DFT results

* fergusonite LaNbO4 (C2/c), species: Si, start: crystal: r2SCAN energy given off on taking up solid Si 1.26 eV per Si atom, mass that the first step takes up as Si 4.7 %
* monoclinic BaLaO$_{6}$V$_{2}$ (P2): r2SCAN+U volume 12.1 Å³/atom
* tetragonal BaO$_{12}$Ru$_{6}$ (I4/m), double counting: following, bands: r2scan, kelvin: 600: r2SCAN+DMFT at 600 K, paramagnetic paramagnet's gap by DMFT 0.0 eV, paramagnet's largest lasting local moment along one axis by DMFT 0.42 μB, largest instantaneous local moment along one axis by DMFT 1.55 μB
* rhombohedral Co$_{3}$RuSc$_{2}$ (R$\bar{3}$m), without spin polarization: r2SCAN density 7.37 g/cm³, cohesive energy 4.95 eV/atom, states at Fermi level 1.166 per eV per atom
* FeScSb2O6 (R3): r2SCAN+U+rVV10 largest atomic moment 4.01 μB, magnetisation 0.00 T, lead of parallel spins over the best other order -7 meV per magnetic atom
* (10$\bar{1}$0) hexagonal PV$_{2}$ surface (P$\bar{6}$2m): r2SCAN surface energy 2.26 J/m2
* monoclinic Cr$_{5}$N$_{2}$Zn (C2/m): r2SCAN formation energy -0.35 eV/atom
* tetragonal Ni$_{2}$Pt$_{3}$ (I4/mmm): r2SCAN density 17.19 g/cm³, energy above competing phases 3 meV/atom, cohesive energy 5.39 eV/atom, states at Fermi level 0.89 per eV per atom
* tetragonal SiTa$_{7}$ (P4/mmm): r2SCAN density 15.40 g/cm³, energy above competing phases 29 meV/atom, cohesive energy 7.76 eV/atom, states at Fermi level 0.81 per eV per atom
* monoclinic C$_{4}$La$_{2}$NiPt$_{2}$Sc (Pm): r2SCAN density 8.34 g/cm³, energy above competing phases 94 meV/atom, cohesive energy 6.41 eV/atom, states at Fermi level 0.45 per eV per atom
* monoclinic Ag$_{5}$AlS$_{4}$ (P2$_{1}$): r2SCAN+rVV10 density 5.86 g/cm³, energy above competing phases 25 meV/atom, cohesive energy 3.59 eV/atom
* TiMnRuAl (F-43m), (331) surface: r2SCAN+rVV10 surface energy 2.41 J/m2
* LiMgSc5V2N8 (P3m1): r2SCAN volume 10.7 Å³/atom
* (100) SC16 AsGa surface (Pa$\bar{3}$): r2SCAN surface energy 0.55 J/m2 [experiment: AsGa (zinc-blende, F-43m): surface energy = 0.86 J/m² ((110) face)]
* orthorhombic AgCaO$_{4}$V (Cmcm), without spin polarization: r2SCAN+U density 4.47 g/cm³
* (101) tetragonal Al$_{2}$FeRh surface (P4/mmm): PBEsol surface energy 2.52 J/m2
* rhombohedral GeN$_{4}$Si$_{2}$ (R$\bar{3}$): r2SCAN density 3.99 g/cm³, energy above competing phases -4 meV/atom, cohesive energy 5.54 eV/atom
* orthorhombic F$_{7}$FeSe (Cmc2$_{1}$): r2SCAN+U largest atomic moment 4.08 μB, magnetisation 0.00 T, lead of parallel spins over the best other order -86 meV per magnetic atom
* rhombohedral Hf$_{2}$Mo$_{2}$N (R$\bar{3}$m): r2SCAN density 11.91 g/cm³, energy above competing phases 329 meV/atom, cohesive energy 6.30 eV/atom, states at Fermi level 0.65 per eV per atom
* Li4CoFeS4 (P1): r2SCAN volume 16.5 Å³/atom
* monoclinic Ge$_{2}$N$_{4}$Zr (Pm): r2SCAN density 5.52 g/cm³, energy above competing phases 60 meV/atom, cohesive energy 5.31 eV/atom
* monoclinic In$_{2}$O$_{5}$Si (C2/c): r2SCAN magnetic moment 0.00 μB/atom
* monoclinic CuPd$_{2}$Rb$_{2}$S$_{4}$ (Pm): r2SCAN+rVV10 shear modulus 11 GPa, Young's modulus 30 GPa
* In2GeTe4 (P-3): r2SCAN+rVV10 volume 32.8 Å³/atom
* triclinic CrFeLaMnN$_{4}$ (P1): r2SCAN density 5.96 g/cm³, energy above competing phases 87 meV/atom, cohesive energy 5.09 eV/atom, states at Fermi level 0.13 per eV per atom
* V2Mn3Ge (Immm): r2SCAN magnetic moment 0.83 μB/atom
* (001) triclinic S$_{6}$SbScSn$_{2}$ surface (P$\bar{1}$): r2SCAN+rVV10 ionization potential 5.62 eV
* tetragonal Al$_{2}$HfOs$_{4}$Ta (P4/mmm): r2SCAN formation energy -0.62 eV/atom
* triclinic Be$_{5}$O$_{24}$Si$_{6}$Zn$_{7}$ (P1): HSE06 calculated least direct gap 5.74 eV, density 3.88 g/cm³, energy above competing phases 25 meV/atom
* tetragonal Au$_{4}$O$_{5}$Te (I$\bar{4}$m2): r2SCAN density 10.43 g/cm³, energy above competing phases 142 meV/atom, cohesive energy 3.30 eV/atom, states at Fermi level 0.15 per eV per atom
* tetragonal Ca$_{2}$CoN$_{2}$Ni (P4$_{2}$/mnm): r2SCAN magnetic moment 0.17 μB/atom
* Cu2NiTeO5 (P-1): r2SCAN+U density 5.96 g/cm³